DFT results

## orthorhombic La2STe2 (Cmc21), T/K = 600
r2SCAN+rVV10 results
a-axis phonon thermal conductivity κph: 1.1 W m-1 K-1
lattice thermal conductivity along [010]: 0.72 W m-1 K-1
phonon thermal conductivity parallel to c: 0.87 W m-1 K-1

## Sr3NiScO6 (C2/c)
r2SCAN+U results
mean linear thermal expansivity at 100 K: 5.8 ×10⁻⁶ K⁻¹
mean linear thermal expansivity at 200 K: 10.0 ×10⁻⁶ K⁻¹
mean linear thermal expansivity at 300 K: 11.7 ×10⁻⁶ K⁻¹
mean linear thermal expansivity at 400 K: 12.5 ×10⁻⁶ K⁻¹
mean linear thermal expansivity at 500 K: 12.9 ×10⁻⁶ K⁻¹
mean linear thermal expansivity at 700 K: 13.3 ×10⁻⁶ K⁻¹